## thermal Ni ALD on Ni(111) (Ni(acac)2 + SiH(CH3)3), doses: 10 Pa for 2 s then 100 Pa for 10 s, with 5 s purges, acac: acetylacetonate
a mean-field microkinetic model on r2SCAN+rVV10//rev-vdW-DF2 (worse than guessing on published processes) results
remark: this model missed its lab check; the model has no sink for the precursor's carbon, so any that stays limits growth; no growth of Ni, with solid C favoured; that may be false, as this functional puts deposition too far uphill
net growth per cycle (GPC) of Ni at 100 °C: 0.00 atoms/nm²
net growth per cycle (GPC) of Ni at 200 °C: 0.00 atoms/nm²
net growth per cycle (GPC) of Ni at 300 °C: 0.00 atoms/nm²
net growth per cycle (GPC) of Ni at 400 °C: 0.00 atoms/nm²